Compound & Symmetry & Theory & Remark & ΔHf [eV/atom] \\
\hline
Ta2WTiSi4 & Pmm2 & LDA & doubtful: it includes the strain energy of another functional's geometry & -0.33 \\
HfNbTi2O8 & C222 & TPSS & doubtful: it includes the strain energy of another functional's geometry & -2.98 \\
Ni2Cu3Al3 & P4mm & PBE & doubtful: it includes the strain energy of another functional's geometry & -0.21 \\
Ta3W3C5 & Cm & SCAN & doubtful: it includes the strain energy of another functional's geometry & -0.19 \\